Computed values

Crystal & Symmetry & Functional & Volume [Å³/atom] \\
\hline
MgAl & Fd-3m, No. 227 & AM05 & 19.1 \\
zinc-blende SnC & F-43m & PBEsol & 16.1 \\
IrNiSi2 & Pmn2_1, No. 31 & LDA & 12.9 \\
Ti2SiGe3 & P2/c, No. 13 & PBEsol & 15.1 \\
Na3Li2ReO6 & C2, No. 5 & SevenNet-0 (machine-learned potential) & 11.2 \\
WSi3C4 & P3m1, No. 156 & PBE & 11.1 \\
Sn4TeS3Se4 & P3m1, No. 156 & CHGNet 0.3.0+D3(BJ) (machine-learned potential) & 24.4 \\
CaPbTi2O6 & Pmm2, No. 25 & PBEsol & 12.6 \\
SrPd2BiP & Fmm2, No. 42 & PBEsol & 21.3 \\
ZrTiN2Cl2 & Pmm2, No. 25 & PBE+D3(BJ) & 18.1 \\
HfSSe & P-3m1 & LDA & 22.0 \\
MgCuZnO3 & P3m1, No. 156 & PET-OMat-S (machine-learned potential) & 12.1 \\